Simulation summary

r2SCAN on r2SCAN+rVV10 geometries predicts that a C atom (in C5H13O2Si; bonded to 2 H and 2 C) of the adsorbed product of the step O-H* + Si(nPr)(OMe)3 → O-Si(nPr)(OMe)2* + MeOH on amorphous SiO2 surface at a coverage of 4.1 OH per nm² (adsorbed at a surface density of 0.69 × 10¹⁴ per cm²) (remark: one small patch, and a learned potential made the glass; the surface is metastable, as it has a lower form; the product may have lower forms) has a Bader atomic charge q(C) in the electronic ground state of 0.09 e, a Bader charge of C with the core hole (hole charge included) of -1.05 e and an extra electrons in the adsorbate's Bader volumes with the core hole relative to the ground state (overestimate of charge transfer) of 0.06.
r2SCAN on r2SCAN+rVV10 geometries predicts that a C atom (in C3H9Si; bonded to 3 H and Si, and to W of the surface; one of 2 alike) of the adsorbed product of the step SiMe3(NMe2) → SiMe3* + NMe2* on bare W(110) slab (adsorbed at a surface density of 0.88 × 10¹⁴ per cm²) (remark: the product may have lower forms) has a Bader atomic charge q(C) in the electronic ground state of -0.71 e, a Bader charge of C with the core hole (hole charge included) of -1.41 e, an extra electrons in the adsorbate's Bader volumes with the core hole relative to the ground state (overestimate of charge transfer) of 0.60 and a range of initial-state C 1s core-level shifts among like atoms (max − min) of 0.07 eV.
r2SCAN on r2SCAN+rVV10 geometries gives a C atom (in C2H5S; bonded to 3 H and C) of reacted EtSH (split into C2H5S (on Hf) and H (on O)) on clean monoclinic HfO2(-111) slab (adsorbed at a surface density of 0.76 × 10¹⁴ per cm²) (remark: other products may be lower) a Bader atomic charge q(C) in the electronic ground state of 0.06 e, a Bader charge of C with the core hole (hole charge included) of -1.09 e and an extra electrons in the adsorbate's Bader volumes with the core hole relative to the ground state (overestimate of charge transfer) of 0.16.
r2SCAN on r2SCAN+rVV10 geometries gives a C atom (bonded to H and 2 C) of intact adsorbed pyrrole on bare α-Al2O3(0001) (coverage 0.73 per nm²) a Bader atomic charge q(C) in the electronic ground state of 0.05 e, a Bader charge of C with the core hole (hole charge included) of -1.21 e and an extra electrons in the adsorbate's Bader volumes with the core hole relative to the ground state (overestimate of charge transfer) of 0.10.